Computed values

Formula; Method; Remark; Dissociation energy at 0 K [eV]
gas-phase dissociation NbCl4(NEtMe)⁺ → NbCl3(NEtMe) + Cl⁺; ωB97M-V//ωB97X-D3(BJ); "not checked against measurements; the ion is at best metastable"; 7.50
the gas-phase dissociation SbCl3(OMe2)⁻ (in loosely held pieces) → SbCl2(OMe2)⁻ (as loosely held pieces) + Cl; ωB97M-V//ωB97X-D3(BJ); "not checked against measurements; a ground state's spin is unsure"; 3.26